DFT results

Y₂W₃O₁₂ [P1̄] (temperature: 300) was studied in GGA-PBEsol, where its maximum directional κ_lat at T = 300 K from the phonon BTE with PBEsol force constants equals 1.40 W m⁻¹ K⁻¹, its average lattice thermal conductivity of the isotopically pure crystal at 300 K (BTE, PBEsol) equals 1.28 W m⁻¹ K⁻¹, its relative contribution of four-phonon processes to the scattering of heat-carrying modes at 300 K, from the Boltzmann transport equation with the PBEsol functional equals 13.9 %, its MFP above which phonons contribute half of κ_L at 300 K from the Boltzmann transport equation with PBEsol equals 5.2 nm, its PBEsol lattice thermal conductivity κ_a at T = 300 K from the Peierls–Boltzmann equation equals 1.27 W m⁻¹ K⁻¹ and its b-axis lattice thermal conductivity κ_lat at 300 K (PBEsol, phonon BTE) equals 1.38 W m⁻¹ K⁻¹.
ZnGa₂GeP₄ [I4̄2m] (temperature: 300) was studied in GGA-PBEsol, where its maximum directional κ_lat at T = 300 K from the phonon BTE with PBEsol force constants equals 57.15 W m⁻¹ K⁻¹, its average lattice thermal conductivity of the isotopically pure crystal at 300 K (BTE, PBEsol) equals 62.30 W m⁻¹ K⁻¹, its relative contribution of four-phonon processes to the scattering of heat-carrying modes at 300 K, from the Boltzmann transport equation with the PBEsol functional equals 14.3 %, its MFP above which phonons contribute half of κ_L at 300 K from the Boltzmann transport equation with PBEsol equals 581.8 nm, its PBEsol lattice thermal conductivity κ_a at T = 300 K from the Peierls–Boltzmann equation equals 57.15 W m⁻¹ K⁻¹ and its b-axis lattice thermal conductivity κ_lat at 300 K (PBEsol, phonon BTE) equals 57.15 W m⁻¹ K⁻¹.
Within GGA-PBEsol, CuBeAlO3 [R3m] (temperature: 300, grain: 20) is found to have a maximum directional κ_lat at T = 300 K from the phonon BTE with PBEsol force constants of 72.31 W m⁻¹ K⁻¹, an average lattice thermal conductivity of the isotopically pure crystal at 300 K (BTE, PBEsol) of 70.26 W m⁻¹ K⁻¹, a relative contribution of four-phonon processes to the scattering of heat-carrying modes at 300 K, from the Boltzmann transport equation with the PBEsol functional of 7.8 %, a MFP above which phonons contribute half of κ_L at 300 K from the Boltzmann transport equation with PBEsol of 68.3 nm, a PBEsol lattice thermal conductivity κ_a at T = 300 K from the Peierls–Boltzmann equation of 72.31 W m⁻¹ K⁻¹ and a b-axis lattice thermal conductivity κ_lat at 300 K (PBEsol, phonon BTE) of 72.31 W m⁻¹ K⁻¹.